First-principles data

According to ωB97M-V/SMD//B3LYP-D4, the intermediate in the aqueous cleavage of the Y-O bond of Y(OH)2(H2O)-OSi(OH)3 (a cluster model of a silicate of Y) by HF (3 further explicit waters, etchant at 1 mol/L, a path on which the metal first binds the new group; at this point: with the bond whole and a new group other than water on the metal) has a WBI of the Y–O bond to the leaving group of 0.60, a charge of the central Y in Knizia's intrinsic atomic orbital scheme of 1.44 e, an intrinsic atomic orbital (IAO) charge of the departing oxygen of -1.01 e and a Wiberg bond index (WBI) for the new Y-F bond of 0.61.